GGA-PBEsol gives the (0001) surface plane of rhombohedral Pt3Te8 [No. 148] (slab thickness = 7.2 Å) a specific surface energy of 0.48 J/m^2.
r2SCAN+D3(BJ)-ATM gives the (010) surface of Sr2YTaO6 [P21/c] (11.7 Å film) an ionization energy of 5.82 eV.